crystal & system & method & remark & result \\
\hline
amorphous oxide with a metal composition of In:Ga:Zn = 2:1:2 & Zn atom (bonded to 4 O at 1.96 to 2.12 Å), defect-free quenched configuration #7 & r²SCAN & such values missed their lab check; a learned potential made the glass & ⁶⁷Zn quadrupolar coupling constant C_Q -18.6 MHz; EFG tensor asymmetry 0.87 \\
amorphous oxide with a metal composition of In:Ga:Zn = 1:3:6 & Zn atom (bonded to 4 O at 1.91 to 2.06 Å), defect-free quenched configuration #8 & r²SCAN & such values missed their lab check; a learned potential made the glass & ⁶⁷Zn quadrupolar coupling constant C_Q -21.9 MHz; EFG tensor asymmetry 0.30 \\
amorphous oxide with a metal composition of In:Ga:Zn = 5:1:6 & Zn atom (bonded to 4 O at 1.92 to 2.03 Å), defect-free quenched configuration #5 & r²SCAN & such values missed their lab check; a learned potential made the glass & ⁶⁷Zn quadrupolar coupling constant C_Q 18.0 MHz; EFG tensor asymmetry 0.28 \\
amorphous ternary oxide containing indium and zinc in a mole ratio of 1 to 5 & Zn atom (neighbours O at 1.95, 1.96 and 2.04 Å; H at 1.68 Å; nearest metal Zn at 2.97 Å; 1.68 Å from the defect) at an O vacancy holding two H (charge +2; as one H on metal and a hydroxyl; the missing O was bonded to 2 In and 2 Zn; nearest metals Zn at 1.8 Å, In at 2.4 Å, In at 2.4 Å, Zn at 2.8 Å and Zn at 3.6 Å) & HSE06 on r2SCAN geometries & such values missed their lab check; a learned potential made the glass & ⁶⁷Zn quadrupolar coupling constant C_Q 15.6 MHz; EFG tensor asymmetry 0.52 \\
amorphous Ga-Zn oxide (Ga:Zn = 5:1) & Zn atom (bonded to 4 O; 3.81 Å from the defect) at an O vacancy (charge +2; the missing O was bonded to 3 Ga; nearest metals Ga at 2.0 Å, Ga at 2.2 Å, Ga at 2.2 Å, Ga at 3.1 Å and Ga at 3.6 Å) & LAK on r2SCAN geometries & such values missed their lab check; a learned potential made the glass & ⁶⁷Zn quadrupolar coupling constant C_Q 47.3 MHz \\
amorphous oxide with a metal composition of In:Ga:Zn = 1:1:2 & Zn atom (bonded to 5 O; 3.05 Å from the defect) at interstitial H (charge -1; as a hydroxyl; nearest metals Zn at 2.4 Å, In at 2.6 Å, In at 2.7 Å, Ga at 2.9 Å and Zn at 2.9 Å) & LAK on r2SCAN geometries & such values missed their lab check; a learned potential made the glass; it may ionize in a larger cell; metals trap two of the electrons, and in HSE06 such forms are almost never as stable as charge +1; includes a lasting rearrangement of the glass & ⁶⁷Zn quadrupolar coupling constant C_Q 15.3 MHz \\
amorphous ternary oxide containing gallium and zinc in a mole ratio of 1 to 2 & Zn atom (bonded to 4 O; 2.95 Å from the defect) at interstitial H (charge -1; as a hydroxyl; nearest metals Zn at 2.4 Å, Zn at 2.4 Å, Zn at 2.4 Å, Zn at 2.7 Å and Ga at 2.9 Å) & LAK on r2SCAN geometries & such values missed their lab check; a learned potential made the glass; it may ionize in a larger cell; metals trap two of the electrons, and in HSE06 such forms are almost never as stable as charge +1; includes a lasting rearrangement of the glass; the sign means little, as η is near 1 & ⁶⁷Zn quadrupolar coupling constant C_Q -11.7 MHz \\
amorphous ternary oxide containing gallium and zinc in a mole ratio of 1 to 1 & Zn atom (neighbours O at 1.88, 1.94, 2.03 and 2.12 Å; nearest metal Ga at 2.81 Å; 2.55 Å from the defect) at an O vacancy (charge +2; the missing O was bonded to 1 Ga and 2 Zn; nearest metals Zn at 2.5 Å, Zn at 2.5 Å, Ga at 2.8 Å, Ga at 3.1 Å and Ga at 3.4 Å) & r²SCAN & such values missed their lab check; a learned potential made the glass; includes a lasting rearrangement of the glass & ⁶⁷Zn quadrupolar coupling constant C_Q 30.0 MHz; EFG tensor asymmetry 0.58 \\
amorphous oxide with a metal composition of In:Ga:Zn = 2:1:3 & Zn atom (bonded to 4 O at 1.92 to 2.03 Å), defect-free quenched configuration #5 & r²SCAN & such values missed their lab check; a learned potential made the glass & ⁶⁷Zn quadrupolar coupling constant C_Q 23.6 MHz; EFG tensor asymmetry 0.23 \\
amorphous ternary oxide containing gallium and zinc in a mole ratio of 1 to 5 & Zn atom (bonded to 4 O; 3.38 Å from the defect) at interstitial H (charge -1; as a hydroxyl; nearest metals Zn at 2.3 Å, Zn at 2.5 Å, Zn at 2.8 Å, Zn at 3.0 Å and Zn at 3.4 Å) & LAK on r2SCAN geometries & such values missed their lab check; a learned potential made the glass; metals trap two of the electrons, and in HSE06 such forms are almost never as stable as charge +1; includes a lasting rearrangement of the glass & ⁶⁷Zn quadrupolar coupling constant C_Q 46.3 MHz \\
amorphous ternary oxide containing indium and zinc in a mole ratio of 1 to 3 & Zn atom (neighbours O at 1.86, 1.87 and 1.94 Å; nearest metal Zn at 3.03 Å; 2.13 Å from the defect) at an O vacancy (charge +2; the missing O was bonded to 1 In and 3 Zn; nearest metals Zn at 2.1 Å, Zn at 2.1 Å, In at 2.5 Å, Zn at 2.8 Å and In at 3.3 Å) & LAK on r2SCAN geometries & such values missed their lab check; a learned potential made the glass & ⁶⁷Zn quadrupolar coupling constant C_Q 53.5 MHz; EFG tensor asymmetry 0.41 \\
amorphous ternary oxide containing indium and zinc in a mole ratio of 1 to 2 & Zn atom (bonded to 4 O at 1.94 to 2.17 Å), defect-free quenched configuration #3 & r²SCAN & such values missed their lab check; a learned potential made the glass & ⁶⁷Zn quadrupolar coupling constant C_Q 22.2 MHz; EFG tensor asymmetry 0.78 \\
amorphous oxide with a metal composition of In:Ga:Zn = 1:2:1 & Zn atom (bonded to 4 O at 1.91 to 2.03 Å), defect-free quenched configuration #6 & HSE06 on r2SCAN geometries & such values missed their lab check; a learned potential made the glass & ⁶⁷Zn quadrupolar coupling constant C_Q 14.2 MHz \\
amorphous oxide with a metal composition of In:Ga:Zn = 1:1:4 & Zn atom (bonded to 4 O; 2.85 Å from the defect) at an O vacancy (charge +2; the missing O was bonded to 1 In, 1 Ga and 2 Zn; nearest metals Zn at 2.6 Å, In at 2.6 Å, Ga at 2.7 Å, Zn at 2.8 Å and Ga at 3.2 Å) & r²SCAN & such values missed their lab check; a learned potential made the glass & ⁶⁷Zn quadrupolar coupling constant C_Q -24.0 MHz; EFG tensor asymmetry 0.67 \\
a-InGaZnO$_4$ at a low density of 5.24 g/cm³ & Zn atom (bonded to 3 O and 1 H; to 4 O without the defect; 1.69 Å from the defect) at an O vacancy with one H 2.4 Å away (charge -1; as H on metal; the missing O was bonded to 1 Ga and 2 Zn; the metals nearest to the vacant site are Zn at 1.5 Å, Ga at 1.6 Å, Zn at 1.6 Å, Zn at 3.5 Å and Ga at 3.6 Å) & LAK on r2SCAN geometries & such values missed their lab check; a learned potential made the glass; metals trap two of the electrons, and in HSE06 such forms are almost never as stable as charge +1 & ⁶⁷Zn quadrupolar coupling constant C_Q -16.6 MHz \\
amorphous oxide with a metal composition of In:Ga:Zn = 1:4:1 & Zn atom (bonded to 4 O; 2.39 Å from the defect) at interstitial H (charge +1; as a hydroxyl; nearest metals Zn at 2.4 Å, Ga at 2.6 Å, In at 2.7 Å, Ga at 2.9 Å and Ga at 3.3 Å) & HSE06 on r2SCAN geometries & such values missed their lab check; a learned potential made the glass & ⁶⁷Zn quadrupolar coupling constant C_Q 18.6 MHz \\
amorphous In-Ga-Zn oxide (In:Ga:Zn = 1:3:2) & Zn atom (neighbours O at 1.97, 1.98 and 1.99 Å; H at 1.68 Å; nearest metal Ga at 2.89 Å; 1.68 Å from the defect) at interstitial H (charge -1; as H on metal; nearest metals Zn at 1.7 Å, Zn at 1.7 Å, Ga at 2.6 Å, Ga at 3.0 Å and Zn at 3.6 Å) & r²SCAN & such values missed their lab check; a learned potential made the glass; usually not the lowest form at this charge & ⁶⁷Zn quadrupolar coupling constant C_Q 20.3 MHz; EFG tensor asymmetry 0.48 \\
amorphous oxide with a metal composition of In:Ga:Zn = 3:2:1 & Zn atom (bonded to 3 O; to 4 O without the defect; 2.51 Å from the defect) at an O vacancy (charge 0; the missing O was bonded to 1 In, 1 Ga and 2 Zn; nearest metals Ga at 1.7 Å, Zn at 2.0 Å, In at 2.4 Å, Zn at 2.5 Å and Ga at 3.2 Å) & LAK on r2SCAN geometries & such values missed their lab check; a learned potential made the glass & ⁶⁷Zn quadrupolar coupling constant C_Q 53.4 MHz \\
amorphous ternary oxide containing indium and zinc in a mole ratio of 1 to 1 & Zn atom (bonded to 4 O; 3.31 Å from the defect) at an O vacancy holding one H (charge +1; as H on metal; the missing O was bonded to 1 In and 2 Zn; nearest metals Zn at 1.7 Å, Zn at 1.9 Å, In at 2.2 Å, Zn at 3.3 Å and Zn at 3.5 Å) & r²SCAN & such values missed their lab check; a learned potential made the glass & ⁶⁷Zn quadrupolar coupling constant C_Q 16.4 MHz; EFG tensor asymmetry 0.37 \\
amorphous ternary oxide containing gallium and zinc in a mole ratio of 2 to 1 & Zn atom (bonded to 4 O at 1.94 to 2.03 Å), defect-free quenched configuration #3 & r²SCAN & such values missed their lab check; a learned potential made the glass & ⁶⁷Zn quadrupolar coupling constant C_Q -18.8 MHz; EFG tensor asymmetry 0.54 \\
amorphous ternary oxide containing indium and zinc in a mole ratio of 2 to 1 & Zn atom (bonded to 4 O; to 5 O without the defect; 2.24 Å from the defect) at an O vacancy holding one H (charge +1; as H on metal; the missing O was bonded to 3 In and 1 Zn; nearest metals In at 2.0 Å, Zn at 2.2 Å, In at 2.2 Å, In at 2.7 Å and Zn at 3.3 Å) & LAK on r2SCAN geometries & such values missed their lab check; a learned potential made the glass & ⁶⁷Zn quadrupolar coupling constant C_Q 27.2 MHz \\